r²SCAN gives interstitial Mg in ferroelectric LiTaO3 in R3c (remark: the guest may have taken a host atom's site) a Bader charge on Mg for defect charge state q = +2 of 1.76 e. r2SCAN+rVV10//rev-vdW-DF2 predicts that the elementary step Rh(CH2CHCH2)3* + * → Rh(CH2CHCH2)2(CH2CHCH)* + H* on Rh(111) (remark: the same calculation in rev-vdW-DF2 missed its lab check; it probably has a faster way to split; the slab's lower magnetic state isn't used) has an activation energy from the adsorbed reactant of 0.59 eV and an energy of the activated complex relative to the reactant in the gas phase of -1.03 eV. HSE06 on r2SCAN geometries gives an O atom (bonded to 1 Ga and 3 Zn; to 1 Ga and 2 Zn without the defect; 2.95 Å from the defect) at interstitial H (charge -1; as H on metal; nearest metals Zn at 1.5 Å, Ga at 2.1 Å, In at 3.3 Å, Zn at 3.4 Å and Ga at 3.5 Å) in amorphous In-Ga-Zn oxide (In:Ga:Zn = 1:2:1) (remark: such values missed their lab check; a learned potential made the glass; usually not the lowest form at this charge; includes a lasting rearrangement of the glass) a ¹⁷O NMR quadrupolar coupling parameter C_Q of 4.30 MHz. HSE06 on r2SCAN geometries gives a Zn atom (neighbours O at 1.93, 1.97, 2.07 and 2.07 Å; nearest metal Ga at 2.87 Å; 1.84 Å from the defect) at an O vacancy (charge +1; the missing O was bonded to 2 Ga and 1 Zn; nearest metals Zn at 1.8 Å, Ga at 1.9 Å, Ga at 2.3 Å, Zn at 2.8 Å and Ga at 3.4 Å) in a-Ga-Zn-O (cation ratio Ga:Zn = 1:2) (remark: a learned potential made the glass; it may ionize in a larger cell; this form is never the stable one in HSE06) a local s spin magnetization inside the PAW sphere of 0.009 electrons, an on-site p spin magnetisation within the PAW radius of 0.007 electrons and a d-projected spin population within the atomic PAW sphere of 0.007 electrons. LDA on r2SCAN+rVV10 geometries predicts that the 180° domain wall on (10-10) in wurtzite Al0.704Sc0.296N (the zigzag inversion boundary IDB*, one random arrangement of 216 sites) (remark: not checked against measurements) has a domain wall energy density of 165 mJ/m² and an average activation energy per unit wall area for moving a flat domain wall by one step of 352 mJ/m². r2SCAN+rVV10 on rescaled rev-vdW-DF2 geometries predicts that one phosphorus atom incorporated substitutionally on the silicon sublattice of tetragonal MoSi2 at 4.5 Å below the Mo/Si-terminated (110) surface (remark: the same calculation in rev-vdW-DF2 missed its lab check on pure metals) has a substitution energy of P for Si (P referenced to gas-phase PH3 minus 3/2 H2, Si to solid Si) of 0.03 eV. ωB97X-D3(BJ) predicts that gaseous AlBr3 (name: aluminium tribromide) has a harmonic vibrational wavenumber (mode 1 of 6, in increasing order) of 91 cm-1, a harmonic vibrational wavenumber (mode 2 of 6, in increasing order) of 91 cm-1, a harmonic vibrational wavenumber (mode 3 of 6, in increasing order) of 173 cm-1, a harmonic vibrational wavenumber (mode 4 of 6, in increasing order) of 239 cm-1, a harmonic vibrational wavenumber (mode 5 of 6, in increasing order) of 527 cm-1 and a harmonic vibrational wavenumber (mode 6 of 6, in increasing order) of 527 cm-1. r²SCAN predicts that a Ga atom (bonded to 4 O; 2.78 Å from the defect) at an O vacancy holding one H (charge -1; as H on metal; the missing O was bonded to 2 In and 2 Zn; nearest metals In at 1.7 Å, Zn at 1.8 Å, In at 2.1 Å, Zn at 2.3 Å and Ga at 3.4 Å) in low-density a-InGaZnO4 (ρ = 5.24 g/cm³) (remark: such values missed their lab check; a learned potential made the glass; it may ionize in a larger cell; metals trap two of the electrons, and in HSE06 such forms are almost never as stable as charge +1) has a gallium-71 quadrupolar coupling C_Q of 25.5 MHz and an electric field gradient asymmetry parameter of 0.86. r²SCAN gives the fcc Cu(111) junction with an C areal density of 12 × 10¹⁸ m⁻² between the two Cu leads (listed from the bottom up, close-packed rows parallel, the two leads twinned) (remark: this method missed its lab check; an idealized interface; the parted faces rebuild; a lower structure may exist) a W_sep,min of 2.26 J m-2. HSE06 gives the O_{N}–Si_{N} center in beta-Si3N4 (in its lowest form at each charge) (remark: the supercell may bias an open shell's anisotropy; not checked against measurements) a lowest of the three principal elastic dipole components, charge -1, Fermi level pinned to the VBM (positive = lattice dilation) of 11.5 eV, an intermediate principal value of the elastic dipole tensor (positive = expansive) for charge state -1, Fermi level at the VBM of 23.5 eV and a largest principal value of the elastic dipole tensor in charge state -1 with the Fermi level at the VBM (positive for lattice expansion) of 47.0 eV. LDA gives an anatase TiO2/HfO2 (001) superlattice (1 and 1 cation planes in turn, stress-free, space group C2, the ideal anatase cell's axes a ≤ b, single domain at 0 K and fixed strain) (remark: the same calculation in r2SCAN+rVV10 missed its lab check; the cell is polar, so this may be a frozen ferroelectric's response) a mean out-of-plane relative permittivity over a field sweep of ±1 MV cm⁻¹ of 22.2, a field-induced out-of-plane polarization at 1 MV/cm of 1.88 μC/cm² and an energy-storage density W at E = 1 MV/cm (E ⊥ layers) of 0.94 J/cm³. transition-state theory on rev-vdW-DF2//r2SCAN+rVV10 gives the reaction C4H9O2* + H2O → C4H10O2 + OH* at a full inhibitor layer of butanal (bound by butanal + H* → C4H9O*; 3.0 per nm²) on hydroxylated monoclinic ZrO2(-111), with 4.5 bridging OH per nm² (1.33 nm² cell, gas at 10 Pa) (remark: r2SCAN+rVV10 missed its lab check on layers' densities and losses) an activation energy from the local Arrhenius slope for gaseous product desorption at 250 °C of 1.27 eV and a log10 of the desorption rate constant of the gaseous product in s⁻¹ at 250 °C of 6.6. rev-vdW-DF2 predicts that acac ligand fragmentation (acac* → CH3C(O)CHC(CH2)O* + H*) on Mo(321) (acac: acetylacetonate) has a d(C–H) at the transition state for the bond being cleaved of 1.46 Å, a transition-state imaginary-mode wavenumber with immobile slab atoms, sign dropped of 933 cm-1, a Bader charge on the adsorbate in the transition state (net) of -1.61 e and a zero-point energy correction to the forward activation energy of -0.12 eV. PBEsol gives interstitial H in a stack of monoclinic HfO2(010) between TiN(001) electrodes with 3.7 extra O per nm² (2.7 Å inside the electrode from interface 1, 9.4×10¹³ per cm²) (remark: one site in one model; only its sign was checked against measurements) an electron Schottky barrier shift (positive if the effective work function rises) of -0.02 eV. harmonic transition-state theory on r2SCAN+rVV10//rev-vdW-DF2 gives SiHF2(ads) → SiHF(ads) + F(ads) on Si-terminated tetragonal WSi2(112) (remark: the same calculation in rev-vdW-DF2 missed its lab check on barriers; the surface itself rearranges; no saddle, as the path falls straight to the products) a log10 of the forward rate coefficient in s⁻¹ at 200 °C of 9.6, a log10 of the forward rate coefficient in s⁻¹ at 300 °C of 10.0, a log10 of the forward rate coefficient in s⁻¹ at 400 °C of 10.2 and a log10 of the reverse rate constant in s⁻¹ at 300 °C, per site at unit coverages of 7.3. r2SCAN+rVV10 gives a 4-layer WS2 homostructure with AbA CaC AbA BaB interlayer registry (sites lettered from the bottom, anions in capitals) (remark: not checked against measurements) a computed electronic band gap of 1.30 eV.